Within r²SCAN+U, Co₃O₈V₂ in Cmce, #64 is found to have a calculated energy band gap of 2.4 eV.

Within r2SCAN, La₂O₃₂Sr₂₉ in I4/mmm, #139 is found to have a calculated energy band gap of 3.2 eV.

Within r²SCAN+U, AgFeO₈W₂ in P2/c, #13 is found to have a calculated energy band gap of 1.8 eV.

Measurements on F2Mg (P42/mnm) find an optical gap of 11.8 eV (single crystal, approximate one-photon absorption edge). Within HSE06, fluorite-type F₂Mg is found to have a calculated energy band gap of 8.7 eV.

AlSeF7 in P-1 was studied in evGW0, where its calculated energy band gap equals 10.3 eV.

Hf₃PbS₁₈Sb₃ScTa₂ in P321, #150 was studied in r2SCAN, where its calculated energy band gap equals 1.3 eV.

Experiment gives AsGa (zincblende, F-43m) a band gap of 1.4 eV. AsGa in P4₂/mnm, #136 was studied in HSE06, where its calculated energy band gap equals 1.3 eV.

CuKSSe₂Ti in Cmcm, #63 was studied in HSE06, where its calculated energy band gap equals 0.4 eV.